Calculated properties

compound; case; theory; remark; result
a-InGaO (In:Ga = 2:1); O atom (bonded to 3 In and 1 Ga at 1.90 to 2.47 Å), sample 4, generated by quenching, no defect introduced; r2SCAN with semicore states; "such values missed their lab check; a learned potential made the glass"; NQCC C_Q for ¹⁷O 2.60 MHz
amorphous In-Ga-Zn oxide (In:Ga:Zn = 3:2:1); "O atom (bonded to 3 In and 1 Ga; 3.80 Å from the defect) at an O vacancy (charge 0; the missing O was bonded to 3 In; nearest metals In at 1.9 Å, In at 1.9 Å, In at 2.5 Å, In at 3.0 Å and Ga at 3.4 Å)"; r²SCAN; "such values missed their lab check; a learned potential made the glass"; "NQCC C_Q for ¹⁷O -1.89 MHz; quadrupole asymmetry parameter η 0.88"
amorphous InGaZnO_x (In/Ga/Zn molar ratio 1/3/6); "O atom (bonded to 2 Ga and 1 Zn; 2.66 Å from the defect) at interstitial H (charge -1; as a hydroxyl; nearest metals Ga at 2.5 Å, Zn at 2.7 Å, Ga at 2.8 Å, Zn at 2.9 Å and In at 2.9 Å)"; r²SCAN; "such values missed their lab check; a learned potential made the glass; metals trap two of the electrons, and in HSE06 such forms are almost never as stable as charge +1; includes a lasting rearrangement of the glass"; "NQCC C_Q for ¹⁷O 6.52 MHz; quadrupole asymmetry parameter η 0.32"
amorphous In-Ga-Zn oxide (In:Ga:Zn = 2:1:2); "O atom (bonded to 3 In; 3.34 Å from the defect) at an O vacancy (charge +2; the missing O was bonded to 2 In and 1 Ga; nearest metals Ga at 2.0 Å, In at 2.2 Å, In at 2.5 Å, Ga at 3.3 Å and Zn at 3.6 Å)"; LAK on r2SCAN geometries; "such values missed their lab check; a learned potential made the glass; includes a lasting rearrangement of the glass"; NQCC C_Q for ¹⁷O 4.69 MHz
a-InZnO (In:Zn = 5:1); "O atom (bonded to 3 In; 2.99 Å from the defect) at an O vacancy (charge 0; the missing O was bonded to 4 In; nearest metals In at 1.9 Å, In at 2.3 Å, In at 2.5 Å, In at 2.7 Å and Zn at 3.1 Å)"; r²SCAN; "such values missed their lab check; a learned potential made the glass; it may ionize in a larger cell"; "NQCC C_Q for ¹⁷O 3.21 MHz; quadrupole asymmetry parameter η 0.37"
a-InZnO (In:Zn = 2:1); "O atom (bonded to 1 In and 2 Zn; 2.92 Å from the defect) at interstitial H (charge -1; as a hydroxyl; nearest metals Zn at 2.5 Å, Zn at 2.6 Å, Zn at 2.6 Å, In at 2.7 Å and In at 2.8 Å)"; LAK on r2SCAN geometries; "such values missed their lab check; a learned potential made the glass; it may ionize in a larger cell; metals trap two of the electrons, and in HSE06 such forms are almost never as stable as charge +1"; NQCC C_Q for ¹⁷O 5.49 MHz
amorphous InGaZnO_x (In/Ga/Zn molar ratio 2/3/1); "O atom (bonded to 2 In and 2 Zn; 3.87 Å from the defect) at interstitial H (charge -1; as H on metal; nearest metals Ga at 1.7 Å, In at 1.9 Å, Ga at 2.8 Å, Ga at 3.0 Å and Ga at 3.0 Å)"; HSE06 on r2SCAN geometries; "such values missed their lab check; a learned potential made the glass; usually not the lowest form at this charge"; NQCC C_Q for ¹⁷O -2.95 MHz
a-InZnO (In:Zn = 1:2); "O atom (bonded to 1 In and 3 Zn; 3.10 Å from the defect) at an O vacancy holding two H (charge +2; as one H on metal and a hydroxyl; the missing O was bonded to 2 In and 1 Zn; nearest metals Zn at 1.9 Å, In at 2.0 Å, In at 2.0 Å, In at 3.2 Å and Zn at 3.9 Å)"; LAK on r2SCAN geometries; "such values missed their lab check; a learned potential made the glass"; NQCC C_Q for ¹⁷O 2.45 MHz
amorphous InGaZnO_x (In/Ga/Zn molar ratio 1/3/2); O atom (bonded to 1 In, 1 Ga and 2 Zn at 1.87 to 2.24 Å), sample 8, generated by quenching, no defect introduced; r2SCAN with semicore states; "such values missed their lab check; a learned potential made the glass"; NQCC C_Q for ¹⁷O -1.40 MHz
amorphous Ga2O3; "O atom (bonded to 3 Ga; 3.02 Å from the defect) at an O vacancy holding one H (charge +1; as H on metal; the missing O was bonded to 3 Ga; nearest metals Ga at 1.9 Å, Ga at 2.0 Å, Ga at 2.4 Å, Ga at 2.8 Å and Ga at 3.6 Å)"; LAK on r2SCAN geometries; "such values missed their lab check; a learned potential made the glass"; NQCC C_Q for ¹⁷O 4.54 MHz
a-InGaO (In:Ga = 1:5); "O atom (neighbours Ga at 1.84 Å (which has 4 O), Ga at 1.88 Å (4 O), In at 2.26 Å (6 O); 3.8 Å from the defect) at an O vacancy holding one H (charge +1; as H on metal; the missing O was bonded to 3 Ga; nearest metals Ga at 1.5 Å, Ga at 1.9 Å, Ga at 3.4 Å, Ga at 3.6 Å and Ga at 3.6 Å)"; LAK on r2SCAN geometries; "such values missed their lab check; a learned potential made the glass; includes a lasting rearrangement of the glass; the sign means little, as η is near 1"; "NQCC C_Q for ¹⁷O -3.76 MHz; quadrupole asymmetry parameter η 0.95"
amorphous InGaZnO_x (In/Ga/Zn molar ratio 3/1/1); "O atom (bonded to 2 In and 1 Ga; 2.68 Å from the defect) at interstitial H (charge -1; as H on metal; nearest metals Zn at 1.6 Å, In at 2.0 Å, In at 2.7 Å, Ga at 3.1 Å and In at 3.4 Å)"; r²SCAN; "such values missed their lab check; a learned potential made the glass; usually not the lowest form at this charge"; "NQCC C_Q for ¹⁷O 3.14 MHz; quadrupole asymmetry parameter η 0.70"
amorphous Ga-Zn oxide (Ga:Zn = 5:1); "O atom (bonded to 3 Ga; 3.23 Å from the defect) at an O vacancy with one H 2.2 Å away (charge -1; as H on metal; the missing O was bonded to 2 Ga and 1 Zn; the metals nearest to the vacant site are Ga at 1.6 Å, Ga at 1.7 Å, Zn at 2.4 Å, Ga at 3.0 Å and Ga at 3.1 Å)"; r²SCAN; "such values missed their lab check; a learned potential made the glass; metals trap two of the electrons"; "NQCC C_Q for ¹⁷O 5.41 MHz; quadrupole asymmetry parameter η 0.38"
a-GaZnO (Ga:Zn = 2:1); "O atom (bonded to 3 Ga; 3.46 Å from the defect) at an O vacancy (charge 0; the missing O was bonded to 2 Ga and 1 Zn; nearest metals Zn at 1.3 Å, Ga at 1.6 Å, Ga at 2.8 Å, Ga at 3.2 Å and Ga at 3.5 Å)"; LAK on r2SCAN geometries; "such values missed their lab check; a learned potential made the glass; includes a lasting rearrangement of the glass"; NQCC C_Q for ¹⁷O 5.70 MHz
amorphous In-Ga-Zn oxide (In:Ga:Zn = 1:1:4); "O atom (bonded to 1 Ga and 3 Zn; 2.43 Å from the defect) at an O vacancy with one H 4.2 Å away (charge -1; as H on metal; the missing O was bonded to 1 In and 3 Zn; the metals nearest to the vacant site are Ga at 1.5 Å, In at 1.8 Å, Zn at 2.5 Å, Zn at 2.6 Å and Zn at 3.3 Å)"; r²SCAN; "such values missed their lab check; a learned potential made the glass; metals trap two of the electrons, and in HSE06 such forms are almost never as stable as charge +1"; "NQCC C_Q for ¹⁷O 1.21 MHz; quadrupole asymmetry parameter η 0.53"
amorphous InGaZnO_x (In/Ga/Zn molar ratio 1/4/1); "O atom (bonded to 2 In and 2 Ga; 3.65 Å from the defect) at interstitial H (charge +1; as a hydroxyl; nearest metals Ga at 2.4 Å, Ga at 2.4 Å, Ga at 2.7 Å, In at 3.1 Å and Ga at 3.1 Å)"; LAK on r2SCAN geometries; "such values missed their lab check; a learned potential made the glass"; NQCC C_Q for ¹⁷O -2.36 MHz
amorphous Ga-Zn oxide (Ga:Zn = 1:1); "O atom (bonded to 3 Ga; 2.63 Å from the defect) at interstitial H (charge -1; as H on metal; nearest metals Ga at 1.5 Å, Zn at 2.1 Å, Ga at 2.7 Å, Zn at 2.9 Å and Ga at 3.1 Å)"; LAK on r2SCAN geometries; "such values missed their lab check; a learned potential made the glass; usually not the lowest form at this charge"; NQCC C_Q for ¹⁷O 4.63 MHz
amorphous InGaZnO_x (In/Ga/Zn molar ratio 2/1/3); "O atom (bonded to 1 Ga and 3 Zn; 2.23 Å from the defect) at an O vacancy (charge +2; the missing O was bonded to 1 In and 3 Zn; nearest metals Zn at 1.9 Å, Zn at 2.1 Å, In at 2.5 Å, Zn at 2.6 Å and Zn at 3.1 Å)"; HSE06 on r2SCAN geometries; "such values missed their lab check; a learned potential made the glass"; NQCC C_Q for ¹⁷O -2.55 MHz
amorphous In-Ga-Zn oxide (In:Ga:Zn = 5:1:6); O atom (bonded to 2 In and 1 Zn at 1.94 to 2.24 Å), defect-free, quenched sample 7; LAK on r2SCAN geometries; "such values missed their lab check; a learned potential made the glass"; NQCC C_Q for ¹⁷O 2.96 MHz
a-GaZnO (Ga:Zn = 1:2); "O atom (bonded to 1 Ga and 3 Zn; 2.65 Å from the defect) at an O vacancy holding one H (charge -1; as H on metal; the missing O was bonded to 1 Ga and 2 Zn; nearest metals Zn at 1.3 Å, Zn at 2.0 Å, Ga at 2.7 Å, Ga at 3.2 Å and Ga at 3.4 Å)"; r²SCAN; "such values missed their lab check; a learned potential made the glass; metals trap two of the electrons, and in HSE06 such forms are almost never as stable as charge +1"; "NQCC C_Q for ¹⁷O -3.31 MHz; quadrupole asymmetry parameter η 0.64"
a-InZnO (In:Zn = 1:1); "O atom (bonded to 3 In and 1 Zn; 2.95 Å from the defect) at an O vacancy with one H 2.0 Å away (charge -1; as H on metal; the missing O was bonded to 3 In and 1 Zn; the metals nearest to the vacant site are Zn at 1.5 Å, In at 2.0 Å, In at 2.3 Å, In at 2.8 Å and In at 3.0 Å)"; LAK on r2SCAN geometries; "such values missed their lab check; a learned potential made the glass; it may ionize in a larger cell; metals trap two of the electrons, and in HSE06 such forms are almost never as stable as charge +1"; NQCC C_Q for ¹⁷O -1.01 MHz
a-InGaO (In:Ga = 3:1); "O atom (bonded to 3 In; 3.34 Å from the defect) at interstitial H (charge -1; as a hydroxyl; nearest metals In at 2.4 Å, In at 2.6 Å, In at 2.8 Å, In at 2.8 Å and In at 3.5 Å)"; HSE06 on r2SCAN geometries; "such values missed their lab check; a learned potential made the glass; it may ionize in a larger cell; metals trap two of the electrons, and in HSE06 such forms are almost never as stable as charge +1; includes a lasting rearrangement of the glass"; NQCC C_Q for ¹⁷O 5.47 MHz
amorphous InGaZnO_x (In/Ga/Zn molar ratio 3/1/2); "O atom (bonded to 2 In and 1 Ga; 2.38 Å from the defect) at interstitial H (charge -1; as H on metal; nearest metals Zn at 1.7 Å, In at 1.8 Å, In at 2.8 Å, In at 2.8 Å and Ga at 3.4 Å)"; HSE06 on r2SCAN geometries; "such values missed their lab check; a learned potential made the glass; usually not the lowest form at this charge"; NQCC C_Q for ¹⁷O 5.62 MHz
amorphous form of In2O3; O atom (bonded to 3 In at 2.09 to 2.19 Å), sample 5, generated by quenching, no defect introduced; LAK on r2SCAN geometries; "such values missed their lab check; a learned potential made the glass"; NQCC C_Q for ¹⁷O 4.40 MHz
amorphous In-Ga-Zn oxide (In:Ga:Zn = 4:1:1); "O atom (bonded to 1 In and 2 Ga; to 2 In and 2 Ga without the defect; 1.73 Å from the defect) at interstitial H (charge +1; as a hydroxyl; nearest metals In at 2.4 Å, In at 2.6 Å, In at 2.7 Å, Ga at 2.8 Å and Ga at 2.8 Å)"; r²SCAN; "such values missed their lab check; a learned potential made the glass; includes a lasting rearrangement of the glass"; "NQCC C_Q for ¹⁷O 4.21 MHz; quadrupole asymmetry parameter η 0.86"
amorphous In-Zn oxide (In:Zn = 1:5); "O atom (bonded to 4 Zn; 3.62 Å from the defect) at interstitial H (charge -1; as H on metal; nearest metals Zn at 1.7 Å, In at 1.9 Å, In at 2.8 Å, Zn at 2.8 Å and Zn at 2.9 Å)"; HSE06 on r2SCAN geometries; "such values missed their lab check; a learned potential made the glass; usually not the lowest form at this charge; the sign means little, as η is near 1"; NQCC C_Q for ¹⁷O 0.65 MHz
amorphous InGaZnO4 of low density (5.24 g/cm³); "O atom (bonded to 1 In, 1 Ga and 1 Zn; 3.32 Å from the defect) at an O vacancy with one H 2.5 Å away (charge -1; as H on metal; the missing O was bonded to 2 In and 2 Zn; the metals nearest to the vacant site are In at 1.7 Å, Zn at 1.8 Å, In at 2.1 Å, Zn at 2.3 Å and Ga at 3.4 Å)"; r²SCAN; "such values missed their lab check; a learned potential made the glass; it may ionize in a larger cell; metals trap two of the electrons, and in HSE06 such forms are almost never as stable as charge +1"; "NQCC C_Q for ¹⁷O -4.86 MHz; quadrupole asymmetry parameter η 0.53"
a-InGaO (In:Ga = 1:1); "O atom (bonded to 2 In and 1 Ga; 2.98 Å from the defect) at an O vacancy holding one H (charge +1; as H on metal; the missing O was bonded to 1 In and 2 Ga; nearest metals Ga at 1.9 Å, Ga at 1.9 Å, In at 2.4 Å, In at 3.4 Å and Ga at 3.5 Å)"; r²SCAN; "such values missed their lab check; a learned potential made the glass"; "NQCC C_Q for ¹⁷O 5.39 MHz; quadrupole asymmetry parameter η 0.61"
amorphous InGaZnO_x (In/Ga/Zn molar ratio 5/1/3); "O atom (bonded to 1 Ga and 3 Zn; 3.58 Å from the defect) at interstitial H (charge -1; as H on metal; nearest metals Zn at 1.7 Å, In at 1.9 Å, In at 2.7 Å, In at 3.3 Å and Ga at 3.3 Å)"; HSE06 on r2SCAN geometries; "such values missed their lab check; a learned potential made the glass; usually not the lowest form at this charge; the sign means little, as η is near 1"; NQCC C_Q for ¹⁷O 2.89 MHz